First-principles data

Co3 Ni1 Sn2 (Amm2, #38) by PBEsol -> magnetic moment 0.4 μB/atom